Calculated properties

WTiTe2Se2, sheet by r2SCAN (remark: doubtful) → electron work function 5.0 eV